r²SCAN+rVV10 predicts that a shorted capacitor of polar (Pca21) Hf0.5Zr0.5O2 (001) between Ti-ended TiN(111) electrodes (8 cation planes thick, ordered alloy, rock-salt TiN strained to fit the film, abrupt single-domain model, polarization counted from cubic fluorite, with V in place of all the outermost cations and 1/2 O added for each outermost cation at its top interface, polarized toward the top interface, planes counted from the interface that the polarization points away from) (remark: not checked against measurements) has a mean Bader charge per cation in cation plane 7 of 2.62 e and a mean Bader charge per cation in cation plane 8 of 1.48 e.
r²SCAN+rVV10 predicts that the short-circuited IrAl(001)/wz-Ga0.67Sc0.33N(0001)/IrAl(001) heterostructure with each electrode terminated by its Ir plane (8 cation planes, zigzag-chain ordered alloy of the minority cation, CsCl-type IrAl clamped to the film's in-plane lattice parameter, abrupt single-domain supercell, planes numbered from the interface facing the tail of P) (remark: not checked against measurements) has a mean Bader charge per cation in cation plane 7 of 1.69 e and a mean Bader charge per cation in cation plane 8 of 1.51 e.